Computed values

| Crystal | Space group | Theory | BaO–BaS mixing energy (P63/mmc endmembers as reference) [meV/atom] |
|---|---|---|---|
| Ba2SO | Pnnm | HSE06 | 105.8 |